First-principles data

orthorhombic Ta3N5, H(N) defect, on the 8f site with 3 Ta neighbours at a mean 2.01 Å | HSE06 | d_NN(H–Ta) at q = +2 2.10 Å | off-center distance of the H dopant, charge state +2 0.10 Å